Crystal, Symmetry, System, Functional, Remark, Result
Sc2Ta5VRu8, I4/mmm, -, DFT-HSE06, -, net magnetization 0.16 μ_B/atom
CaGe2P2, R-3m, "sheet, 1 layer", r2SCAN+rVV10, -, electron affinity χ 3.82 eV
HgZnSe2, I-42d, "(110) surface, 10.4 Å film", N12-SX, -, computed lowest direct band-gap energy E_dir 1.762 eV
V2Ru3In, P4/mmm, "neutral In-on-V antisite, 24-atom cell, from the pure elements", MACE-MPA-0 (machine-learned potential), -, formation enthalpy 1.23 eV
cubic BaF2, -, "(1 1 0) surface, 8.7 Å film", DFT-PBEsol, -, ionization energy 6.54 eV
Y2ScZn, P4mm, "Lu_{Y} (next to 1 Sc, 8 Y and 4 Zn), 1 in 16", DFT-HSE06, -, "near-Fermi-level density of states (DOS, window half-width ≈ 0.4 eV) 0.906 states/eV per atom"
CaMg4Rh, Pmma, "neutral Mg_{Ca}, 24-atom cell, from the pure elements", r2SCAN+SOC, doubtful: it includes the strain energy of another functional's geometry, formation enthalpy 0.78 eV
Pb4Sn3S6Se, Cm, "neutral V_{Pb} (site 4 of 4), 42-atom cell, from the pure elements", rev-vdW-DF2, doubtful: it includes the strain energy of another functional's geometry, formation enthalpy 1.55 eV
Y2CuGeBi, P6_3/mmc, "neutral Bi_{Cu}, 30-atom cell, from the pure elements", DFT-r2SCAN, -, formation enthalpy 2.02 eV
Ba4NiO6, R-3c, "neutral V_{O}, 44-atom cell", DFT-PBEsol, -, computed maximum gap around the Fermi energy 0.612 eV; computed ε(lowest unoccupied) − ε(highest occupied) 0.612 eV
Sr2Pt8SbP11, P1, -, DFT-r2SCAN, -, formation energy per atom -0.87 eV atom⁻¹
VOF, P4_12_12, "(0 0 1) surface, 7.6 Å film", HSE12, -, max. atomic spin moment ms 1.665 μB
MgZn3S2Se2, Pm, "neutral V_{S} (next to 4 Zn), 32-atom cell, from the pure elements", DFT (LDA), doubtful: it includes the strain energy of another functional's geometry, formation enthalpy 5.00 eV
NiCu4Al5, P4/mmm, -, DFT (LDA), -, "near-Fermi-level density of states (DOS, window half-width ≈ 0.2 eV) 0.224 states/eV per atom"
ZnBi2O4, C2/m, -, DFT-r2SCAN, -, formation energy per atom -1.32 eV atom⁻¹
Pd2Cu9Au3, I4/mmm, -, optPBE-vdW, doubtful: it includes the strain energy of another functional's geometry, formation energy per atom 0.03 eV atom⁻¹